Computed values

## ordered Mg0.5Zn0.5Se (space group P-4m2, #115), zinc-site bismuth, ordered phase of the alloy
r²SCAN+rVV10 results
remark: this charge state isn't settled
Bader charge of the Bi atom in charge state +2: 1.12 e